Simulation summary

crystal; space group; system; method; result
Bi4Sb2Te9; -; sheet; BLYP; CBM depth below vacuum 4.04 eV
Co2InSb; C2/m; -; MACE-MPA-0 (machine-learned potential); "Voigt–Reuss–Hill shear modulus 52.65 GPa; Young's modulus (Voigt–Reuss–Hill average) 135.4 GPa"
Hf3Ge3N8; Imm2; O substituting for N (next to 2 Ge and 2 Hf), 1 in 16; DFT-PBEsol; substitution energy E_sub -2.44 eV
TbYAl8; Imm2; -; DFT-r2SCAN; "largest atomic spin magnetic moment 6.072 Bohr magnetons; enthalpy of mixing ΔH_mix from the Imma end members TbAl4 and YAl4 -1.176 meV per atom"